Calculated properties

formula; system; theory; remark; solute segregation energy, referenced to a substitutional site in bulk Mo (negative values favour segregation) [eV]
Zr in bcc Mo at the Σ = 3 symmetric tilt boundary, GB plane (111), rotation axis [1-10]; substituting for Mo 1.9 Å from the boundary plane, one solute atom per 0.69 nm²; DFT (r2SCAN); this method missed its lab check; -0.59